Calculated properties

Compound, Symmetry, Functional, Bulk modulus [GPa]
Nb3Ti2Mo2, R-3m, PBEsol, 181
TaW7, I4/mmm, PBEsol, 310